{"compound": "Si₃N₄ (amorphous, 4.3 NH₂ + 4.3 NH per nm²)", "system": "O atom (bonded to Ru) of intact adsorbed RuO4, at a coverage of 0.86/nm²", "method": "PBEsol ΔSCF on r2SCAN+rVV10 geometries", "remark": "its lab check passed, but had no case like this; one small patch, and a learned potential made the glass; the surface is metastable, as it has a lower form; a bond of the surface opens; less sure, as electrons probably drifted into a level that the hole pulls down; about the mean of a spin-split line", "O 1s core-electron binding energy (CEBE) from the adsorbate-free substrate's vacuum level on a scale anchored to one measured line [eV]": 533.74}
{"compound": "amorphous InGaZnO₄", "system": "In atom (neighbours O at 2.09, 2.11, 2.11, 2.20 and 2.39 Å; nearest metal Zn at 3.28 Å; 2.47 Å from the defect) at an O vacancy holding one H (charge 0; as H on metal; the missing O was bonded to 3 In and 1 Ga; nearest metals Ga at 1.7 Å, In at 2.0 Å, In at 2.3 Å, In at 2.5 Å and Ga at 3.4 Å)", "method": "LAK on r2SCAN geometries", "remark": "a learned potential made the glass; this form is never the stable one in HSE06", "N_s↑ − N_s↓ in the atom's PAW sphere [electrons]": 0.006, "n_p↑ − n_p↓ within the atomic PAW sphere [electrons]": 0.002, "on-site d spin population (PAW sphere) [electrons]": 0.000}
{"compound": "N on O's site in amorphous In-Zn oxide (In:Zn = 2:1)", "method": "HSE06", "remark": "a learned potential made the glass; not checked against measurements, and a related check on crystals missed", "site-to-site standard deviation of the +1/-1 thermodynamic transition level [eV]": 0.26, "RMS deviation of E(+1/-1) − E_V from its site average [eV]": 0.24}
{"compound": "a single Rh adatom on bare AlN(10-10)", "system": "unreacted with the surface", "method": "r2SCAN+rVV10", "remark": "this method missed its lab check", "E_bind vs. free atom (> 0 if bound) [eV]": 3.37}
{"compound": "a (001) superlattice of rutile TiO2 and HfO2", "system": "3 and 1 cation planes in turn, stress-free, space group Imma, the ideal rutile cell's axes a ≤ b", "method": "PBEsol", "remark": "the same calculation in PBEsol on the r2SCAN+rVV10 structure missed its lab check", "optical dielectric constant ε_opt (E ∥ a)": 6.20, "electronic dielectric constant ε_∞ along b": 6.20, "high-frequency relative permittivity parallel to the c axis": 7.32}
{"compound": "amorphous SiO2 with 4.1 OH per nm²", "system": "reaction O-[C3H9Si]* + HfI4 → O-HfI3* + [C3H9Si]I at a full inhibitor layer of (dimethylamino)trimethylsilane (bound by SiMe3(NMe2) + H* → SiC3H9* + C2H7N; 2.8 per nm²), 1.45 nm² cell", "method": "ωB97M-V//r2SCAN+rVV10", "remark": "not checked against measurements; one patch of a glass that a learned potential made; the slab has a lower form", "transition-state energy relative to the separated reactants [eV]": 1.19, "surface reaction barrier starting from the adsorbed state [eV]": 1.75, "energy change of reaction from isolated reactants to adsorbed products [eV]": -0.51, "ΔE_r for non-interacting reactants going to non-interacting products [eV]": -0.57}
{"compound": "amorphous In-Zn-O with In:Zn = 1:3", "system": "In atom (bonded to 5 O at 2.05 to 2.40 Å), quenched sample no. 2, free of defects", "method": "LAK on r2SCAN geometries", "remark": "such values missed their lab check, which had only other elements; a learned potential made the glass", "¹¹⁵In quadrupolar coupling constant C_Q [MHz]": -165}
{"compound": "amorphous In-Ga-O with In:Ga = 2:1", "system": "24 Ga atoms, quenched sample no. 2, free of defects", "method": "LAK on r2SCAN geometries", "remark": "such values missed their lab check; a learned potential made the glass", "⁷¹Ga C_Q magnitude averaged over all sites [MHz]": 16.1, "average absolute nuclear quadrupole coupling constant (C_Q) of ⁷¹Ga for the 10 sites with 4-fold oxygen coordination [MHz]": 18.5, "average absolute nuclear quadrupole coupling constant (C_Q) of ⁷¹Ga for the 10 sites with 5-fold oxygen coordination [MHz]": 13.5, "average absolute nuclear quadrupole coupling constant (C_Q) of ⁷¹Ga for the 4 sites with 6-fold oxygen coordination [MHz]": 16.8}
{"compound": "reaction Cu(dmap)2(g) + 4 AlH3(N(CH3)3)(g) → CuAl2(s) + 2 AlH2(dmap)(g) + 4 N(CH3)3(g) + 4 H2(g)", "system": "dmap: 1-dimethylamino-2-propoxide", "method": "RPBE//rev-vdW-DF2", "remark": "this method missed its lab check, putting depositions too far uphill", "reaction energy without zero-point or thermal corrections [eV]": -4.20, "Gibbs reaction energy at 200 °C, all gases at 1 bar each [eV]": -7.46, "Gibbs reaction energy at 300 °C, all gases at 1 bar each [eV]": -8.08, "Gibbs reaction energy at 400 °C, all gases at 1 bar each [eV]": -8.71}
{"compound": "hafnium zirconate", "space_group": "Pc", "system": "Al_Zr–Vac_O center, polar orthorhombic phase, Hf and Zr in alternate (001) planes, charge +2, spin 1/2, on the O site with 2 Hf and 2 Zr at a mean 2.19 Å, about C1 symmetry, nucleus: Al with 6 O at 1.92 to 1.98 Å, part of the defect, 1.95 Å from the atom with the most spin", "method": "DD-PBE0 on HSE06 geometries", "remark": "the isotropic part lacks core polarization", "²⁷Al isotropic hyperfine coupling constant [MHz]": -24.7, "²⁷Al anisotropic hyperfine constant b (A∥ = a + 2b) [MHz]": 1.01}
{"compound": "Si-terminated PtSi(011) slab (axes b < a < c) carrying adsorbed SiI₄", "method": "rev-vdW-DF2", "remark": "a pose with a barely broken bond is lower; some starts fell apart, so it may be short-lived", "longest iodine-silicon bond length in the adsorbate [Å]": 2.50}
{"compound": "the aqueous equilibrium [Sb(OH)6]⁻ + HF ⇌ [SbF(OH)5]⁻ + H2O", "method": "r2SCAN-D4/SMD//B3LYP-D4 with 12 explicit outer waters", "remark": "not checked against measurements, and ωB97M-V/SMD's mean absolute error on binding constants is 1.8 log units", "logarithm of the equilibrium constant (log_10 K) at 25 °C": 2.5}
{"compound": "cyclo[CH(SiH3)CHCHCHCH] adsorbed on Sc/Si-terminated ScSi(010) (axes c < a < b)", "method": "rev-vdW-DF2", "remark": "this method missed its lab check on binding energies; the program warned about an electronic state", "free energy of adsorption with harmonic vibrational contributions at 200 °C and 10 Pa [eV]": -0.84, "free energy of adsorption with harmonic vibrational contributions at 300 °C and 10 Pa [eV]": -0.55, "free energy of adsorption with harmonic vibrational contributions at 400 °C and 10 Pa [eV]": -0.27}
{"compound": "Ag adatom on a freestanding h-BN monolayer", "method": "HSE06", "remark": "such sites, shapes and spins missed their lab check", "N_↑ − N_↓ (q = +1) [μB]": 0.0, "nearest-neighbor distance of the Ag atom (to N) in the +1 charge state [Å]": 2.59, "net Bader charge of Ag in the +1 charge state [e]": 0.75, "N_↑ − N_↓ (q = 0) [μB]": 1, "nearest-neighbor distance of the Ag atom (to B) in the 0 charge state [Å]": 3.95, "net Bader charge of Ag in the 0 charge state [e]": 0.02}
{"compound": "surface reaction Ta(CH₃)Cl₂_ads → TaCl₂_ads + CH₃_ads on TaSi₂(10-12), Si termination", "method": "rev-vdW-DF2", "remark": "this method missed its lab check; the surface itself rearranges", "activation energy from the adsorbed reactant [eV]": 0.63}
{"compound": "gas-phase dissociative electron attachment e⁻ + AuCl(CNMe) → AuCl + CNMe⁻ (as loosely held pieces)", "system": "CNMe: methyl isocyanide", "method": "r2SCAN-D4//ωB97X-D3(BJ)", "remark": "not checked against measurements", "minimum energy thermochemically required for the reaction at 0 K [eV]": 3.24}
{"compound": "gaseous BiMe2(SiH3)", "method": "PBE0-D3(BJ)", "R(Bi-C), central atom-ligand [Å]": 2.259, "R(Bi-Si), central atom-ligand [Å]": 2.654, "IAO atomic charge at the Bi center [e]": 0.49, "Bader charge of the central Bi atom [e]": 0.64}
{"compound": "bare monoclinic HfO2(-111)", "system": "surface Hf atom (bonded to 6 O, and to O of the adsorbate; 1.3 Å below the adsorbate-free surface's top heavy atom; one of 2 alike) beside reacted HCOOH (split into CHO2 (on Hf) and H (on O)), coverage 0.76 per nm²", "method": "r2SCAN ΔSCF on r2SCAN+rVV10 geometries", "remark": "its lab check passed, but had no case like this; other products may be lower; less sure for a transition metal in a compound", "Hf 4f7/2 chemical shift referenced to the substrate's own Hf 4f7/2 line [eV]": 0.10, "Hf 4f7/2 initial-state shift vs. the substrate line [eV]": -0.01, "final-state relaxation term in BE(Hf 4f7/2) − BE(substrate Hf 4f7/2) [eV]": 0.11}
{"compound": "gaseous CFCl", "system": "name: chlorofluoromethylene", "method": "binary-encounter-Bethe (BEB) theory on Hartree-Fock orbitals with an ωB97M-V threshold", "remark": "not checked against measurements", "electron energy at the peak of the ionisation cross section [eV]": 86}
{"compound": "SiGe (space group F-43m) doped with 8.7×10²⁰ cm⁻³ B occupying 3.7% of the Ge sublattice", "system": "ordered alloy, neutral dopants in a periodic supercell, undoped r2SCAN lattice parameters, without SOC", "method": "HSE06 on r2SCAN geometries", "remark": "not checked against measurements", "folding-corrected band slope dE/dk at the Fermi surface relative to the undoped band's": 1, "spectral weight of the band crossing E_F after unfolding [%]": 99, "projection of the band onto B atoms at the Fermi surface [%]": 1.7, "replaced-atom character of the undoped band at the Fermi surface [%]": 2.2}
{"compound": "wurtzite-structure Al₀.₇₅Sc₀.₂₅N with 16.7% of its cation sites occupied by La", "system": "(0001) layer biaxially strained by +2%, one quasi-random Al₂₈Sc₁₂La₈N₄₈ structure, one polar domain", "method": "LDA", "remark": "not checked against measurements", "e33 [C/m²]": 2.95, "e31 [C/m²]": -0.67, "e15 [C/m²]": -0.47, "thin-film piezoelectric stress constant e31,f (clamped) [C/m²]": -2.78}
{"compound": "organosilicate glass (SiCOH) with CH3/Si = 2/3 (Si₂₇C₁₈O₄₅H₅₄ model)", "system": "reaction Si-O + HCl → Si-Cl + H-O of one molecule with one Si-O bond, molecular precursor state at one scissile bond of 1.65 Å, chosen for a low-energy TS, Si to be attacked linked to 3 O and 1 C, leaving-group O linked to 2 Si at 127° to that bond", "method": "r2SCAN+rVV10", "remark": "the glass is a bond-switching model", "q_Bader(attacked Si) [e]": 3.14, "net atomic charge of the leaving O from Bader analysis [e]": -1.63, "net atomic charge of the molecule's Cl from Bader analysis [e]": -0.42, "Bader charge q(H) of the transferred atom [e]": 0.39}
{"compound": "cobalt disilicide", "space_group": "Fm-3m", "system": "fluorite-type structure, under a constant hydrostatic pressure of 4 GPa, in shear on (001) along [110], other stresses relaxed, stress and strain counted from the hydrostatic state", "method": "PBEsol", "true shear stress at a shear strain of 1.4% [GPa]": 1.39, "true shear stress at a shear strain of 3.5% [GPa]": 3.45, "true shear stress at a shear strain of 7% [GPa]": 6.63, "true shear stress at a shear strain of 10.5% [GPa]": 9.15}
{"compound": "amorphous WO₃ with 4.1 OH/nm² (model of the native oxide on W)", "system": "Mo(C6H6)2 adsorbed, in-plane cell area 1.46 nm²", "method": "r2SCAN+rVV10", "remark": "an electron probably moves on adsorption; may be too low, as electrons probably enter the slab's coarsely sampled conduction band; one patch of a glass that a learned potential made; the adsorbed molecule is an ion", "adsorption-induced change in cell dipole moment, positive with the positive end outward [e Å]": 1.79, "zero-point energy correction to the adsorption energy [eV]": 0.07, "entropy of adsorption in the harmonic approximation at 250 °C and 1 bar [J/(mol K)]": -164}
{"compound": "an O vacancy near the interface of amorphous HfO2 on amorphous SiO2", "system": "0.3 Å into the amorphous HfO2 from interface 1, total charge 0, reaction: the O vacancy + H2 → 2 H on its cations", "method": "r²SCAN", "remark": "one path at one site in one model; the H2 is bound to the site; the reactants have a lower arrangement; only H's modes are counted; not checked against measurements", "ZPE correction to the forward barrier (H) [eV]": -0.080, "ΔE_ZPE‡ (forward, D) [eV]": -0.056, "ZPE(transition state) − ZPE(final state) for hydrogen [eV]": -0.072, "ZPVE correction to the reverse reaction barrier with D [eV]": -0.051, "ΔE_ZPE (reaction, H) [eV]": -0.007, "reaction-energy shift from zero-point motion for ²H [eV]": -0.005}
{"compound": "gaseous IrCp(NMe3)", "system": "name: (cyclopentadienyl)(trimethylamine)iridium", "method": "ωB97M-V without VV10//ωB97X-D3(BJ)", "remark": "not checked against measurements", "mean electronic polarisability at zero frequency [Å3]": 21.2}
{"compound": "carborundum", "space_group": "F-43m", "system": "Al substituting for Si at the C core of the Lomer edge dislocation, Burgers vector 1/2⟨110⟩, line along ⟨110⟩, glide plane (001), core structure: 5/7 ring, one defect per 12.3 Å of line", "method": "HSE06 on r2SCAN geometries", "remark": "not checked against measurements; the crystal between the cell's cores is strongly sheared", "lowest-formation-energy charge state in the dislocation core, E_F at midgap [e]": -1, "ground-state charge of the defect in bulk material away from the dislocation, E_F at the middle of the band gap [e]": -1}
{"compound": "CH₂CHCH* fragmentation step giving C₂H₂* + CH₂* on an Cu(111) slab", "method": "harmonic transition-state theory on rev-vdW-DF2", "remark": "this method missed its lab check on barriers", "200 °C forward rate constant, log10(k/s⁻¹)": -2.2, "300 °C forward rate constant, log10(k/s⁻¹)": 0.5, "400 °C forward rate constant, log10(k/s⁻¹)": 2.3, "log10 of the site-normalized backward rate constant in s⁻¹ at unit coverages, 300 °C": 7.9}
{"compound": "gas-phase dissociative ionization e⁻ + Ti(NH2)2(NMe2) → Ti(NH2)(NMe2) + NH2⁺ + 2 e⁻", "method": "B2GP-PLYP-D3(BJ)//ωB97X-D3(BJ)", "remark": "not checked against measurements; a structure keeps a stray imaginary mode", "minimum energy thermochemically required for the reaction at 0 K [eV]": 15.20}
{"compound": "Ti-doped SnO₂ (P42/mnm, 3.12% of Sn sites substituted, 8.6×10²⁰ cm⁻³)", "system": "periodically repeated neutral dopants, lattice constants fixed at the undoped r2SCAN values, no SOC", "method": "r²SCAN", "remark": "not checked against measurements", "mean energy of the second-lowest Ti d level in the conduction band (above the valence band edge) [eV]": 3.46, "bottom of the second-lowest Ti d level in the conduction band (above the valence band edge) [eV]": 3.34, "top of the second-lowest Ti d level in the conduction band (above the valence band edge) [eV]": 3.56, "filling of the second-lowest Ti d level in the conduction band [%]": 0.0, "share on Ti of the second-lowest Ti d level in the conduction band [%]": 73}
{"compound": "amorphous 10:1:1 indium-gallium-zinc oxide", "system": "O atom (bonded to 4 In at 2.17 to 2.41 Å), quenched sample no. 2, free of defects", "method": "LAK on r2SCAN geometries", "remark": "such values missed their lab check; a learned potential made the glass", "¹⁷O QCC (C_Q) [MHz]": -2.57}
{"compound": "AlH₂(Me-amd)* on Ni(111)", "system": "Me-amd: N,N'-dimethylacetamidinate", "method": "detailed balance with unit sticking on r2SCAN+rVV10//rev-vdW-DF2", "remark": "the same calculation in rev-vdW-DF2 missed its lab check on binding energies; some starts fell apart, so it may be short-lived", "log10 k_des (s⁻¹) at 200 °C": -5.4, "log10 k_des (s⁻¹) at 300 °C": -1.0, "log10 k_des (s⁻¹) at 400 °C": 2.0}